DFT results

RPBE gives Na2K2H3Cl (I4/mmm) an electron effective mass of 0.60 m_e.
PBE+D3(BJ) predicts that a sheet of ordered W0.5Mo0.5S0.5Se1.5 (Cm) (thickness 1 layer) (remark: doubtful) has an electron effective mass of 0.51 m_e.
PBE+D3(BJ) gives a sheet of WMoSe4 (C2/m) (1 layer) (remark: doubtful) an electron effective mass of 0.68 m_e.
DFT (PBE) gives Na2LiRh3O6 (C2/m) (remark: doubtful) an electron effective mass of 2.19 m_e.
GLLB-SC predicts that a sheet of 1T-hafnium diselenide (thickness 1 layer) has an electron effective mass of 0.35 m_e.
PBE+rVV10L predicts that 3R-WS2 (R3m) has an electron effective mass of 0.56 m_e.
DFT (PBEsol) predicts that ordered CdS0.4Se0.4Te0.2 (I-4m2) has an electron effective mass of 0.06 m_e.
r2SCAN meta-GGA gives ordered NaTa0.5Nb0.5O3 (R3) an electron effective mass of 0.75 m_e.
vdW-DF gives LuYO3 (P2/m) an electron effective mass of 0.60 m_e.
GLLB-SC predicts that HfS3 (hafnium trisulfide) (P21/m) has an electron effective mass of 0.65 m_e.
DFT (PBE) gives YSc2AlN4 (P2/m) an electron effective mass of 0.22 m_e.
r²SCAN+D3(BJ) gives AuBr (gold(I) bromide) (P42/ncm) an electron effective mass of 0.71 m_e.
DFT (PBE) gives Hf2Si3GeN8 (Cm) an electron effective mass of 0.36 m_e.
DFT (PBE) predicts that ordered Ba0.5Ca0.5WO4 (I-4) (remark: doubtful) has an electron effective mass of 2.06 m_e.
DFT-LDA gives MgCd4ZnSeS5 (Pm) an electron effective mass of 0.13 m_e.
DFT (PBE) gives ordered In0.5Ga0.5AlO3 (Cm) an electron effective mass of 0.29 m_e.
DFT (PBE) gives ordered LuTa0.5Nb0.5O4 (Immm) (remark: doubtful) an electron effective mass of 1.04 m_e.
r²SCAN+D3(BJ) predicts that a sheet of rhombohedral antimony triiodide (2 ML) has an electron effective mass of 0.41 m_e.
DFT (PBEsol) gives ordered HfSnTe1.5S0.5Se2 (P1) an electron effective mass of 0.60 m_e.
DFT (PBEsol) gives Ba2ZrPbO6 (I4/m) an electron effective mass of 0.37 m_e.
PBE+D3(BJ) predicts that In3Al2GaS2Se4 (Cm) has an electron effective mass of 0.16 m_e.
r2SCAN meta-GGA predicts that NaLiTa2O6 (R3) has an electron effective mass of 0.97 m_e.
r²SCAN+D3(BJ) gives Nb2SeS3Br4 (Cm) an electron effective mass of 1.21 m_e.
DFT (PBE) predicts that Li4AgCl5 (I4/mmm) has an electron effective mass of 0.52 m_e.
DFT (PBE) gives ZrGeSi4O12 (C222) an electron effective mass of 0.71 m_e.
DFT-LDA gives a sheet of 3R-MoSe2 (R3m) (4 layers) (remark: doubtful) an electron effective mass of 0.69 m_e.
DFT-LDA gives a sheet of ordered BiSbSe0.5Te2.5 (Pm) (thickness 1 layer) an electron effective mass of 0.10 m_e.
DFT (PBE) predicts that MgCdZn4O6 (Cm) has an electron effective mass of 0.16 m_e.
r2SCAN meta-GGA predicts that KO3Br (R3m) has an electron effective mass of 0.68 m_e.
DFT (PBE) predicts that YLuSi2O7 (C2) has an electron effective mass of 0.50 m_e.
DFT (PBE) predicts that YInSc4AlN7 (Imm2) has an electron effective mass of 0.31 m_e.
r2SCAN meta-GGA gives Sr2CaMgF8 (I4/mmm) an electron effective mass of 0.59 m_e.